First-principles data

## Ti$_2$N (dititanium nitride) in P4$_2$/mnm, No. 136, Y-on-Ti substitution (Y$_{\mathrm{Ti}}$)
DFT-r2SCAN results
atomic magnetic moment of yttrium: 0 μ_B
trace of the relaxation volume tensor: 10.4 Å3
d$_{min}$(Y-N): 2.21 Å

## Ni$_2$Al$_3$ in P-3m1, No. 164, Y-on-Ni substitution (Y$_{\mathrm{Ni}}$)
DFT-r2SCAN results
atomic magnetic moment of yttrium: 0 μ_B
trace of the relaxation volume tensor: 15.4 Å3
d$_{min}$(Y-Ni): 2.68 Å
d$_{min}$(Y-Al): 2.75 Å